[r²SCAN+rVV10 with HSE06 band edges] Cd2ZnTe3 (Cc), substitutional F impurity at the Te site (F_Te), Wyckoff position 4a at (0.14, 0.08, 0.38), chemical potentials most favourable to the defect: defect formation energy ΔHD,q (q = +1, EF = EV) = 0.69 eV, defect formation energy ΔHD,q (q = 0, EF = EV) = 2.14 eV, defect formation energy ΔHD,q (q = -1, EF = EV) = 2.80 eV, defect formation energy ΔHD,q (q = -2, EF = EV) = 4.99 eV
[r²SCAN+rVV10 with HSE06 band edges] Ba2CaAl2P4 (C2/m), Dy on Ca's site, in the growth that favours it most: defect formation energy ΔHD,q (q = +1, EF = EV) = -0.73 eV, defect formation energy ΔHD,q (q = 0, EF = EV) = 0.27 eV
[r²SCAN+rVV10 with HSE06 band edges] Ta2PdS6 (C2/m), W on Ta's site, in the growth that favours it most: defect formation energy ΔHD,q (q = +1, EF = EV) = 0.77 eV, defect formation energy ΔHD,q (q = 0, EF = EV) = 1.02 eV, defect formation energy ΔHD,q (q = -1, EF = EV) = 1.68 eV
[r²SCAN+rVV10 with HSE06 band edges] 3R-MoTe2, substitutional Sb impurity at the Te site (Sb_Te), Wyckoff position 3a at (0, 0, 0.42), chemical potentials most favourable to the defect: defect formation energy ΔHD,q (q = 0, EF = EV) = 1.16 eV, defect formation energy ΔHD,q (q = -1, EF = EV) = 1.24 eV